Calculated properties

According to HISS, a regular Si atom (as a self-trapping site) near the interface of SiO2 on the polar faces of 4H-SiC (model 3) (1.9 Å into the amorphous SiO2 from interface 2, the C face, (000-1), of 4H-SiC against SiO2, at a site bonded to 4 O) (remark: one site in one model; shallow levels aren't counted) has a lowest-energy charge state throughout the 4H-SiC gap of 0.00 e.